Simulation summary

Compound & Symmetry & Case & Method & Result \\
\hline
Hf6N2Po & P2_12_12 & - & r2SCAN & Wulff shape elongation 1.04; dominant facet family's share of the equilibrium crystal shape (ECS) area 93 % \\
LaYSe2F2 & R-3m & - & r²SCAN+rVV10 & B0 67 GPa \\
Pt7Cu2 intermetallic & P-31m & (0001) surface plane & r2SCAN & work function φ 5.61 eV \\
Bi5Te4Se2Cl2 & R-3m & - & r²SCAN+rVV10 & density ρ 7.02 g/cm3; decomposition energy ΔEd (compound minus competing phases) 49 meV atom⁻¹; E_coh per atom 2.84 eV atom⁻¹; Fermi-level density of states 0.25 per eV per atom \\
indium molybdenum oxide In2Mo5O10 & C2/m & - & r2SCAN & formation energy -1.70 eV atom⁻¹ \\
RbNaSn2O2F6 & Pnma & - & derived from HSE06, and from the study of self-trapping (r²SCAN, with the carrier's self-interaction removed), with any spin-orbit correction & computed conduction band minimum relative to the small hole polaron level, with any spin-orbit correction to Eg 1.66 eV \\
Ca4Ni4CrO3(PO4)(P2O7)3 & P1 & - & r²SCAN+U & B0 78 GPa \\
lithium tantalum nitride LiTaN2 & R-3m & - & r2SCAN & atomic volume 10.4 Å³ per atom \\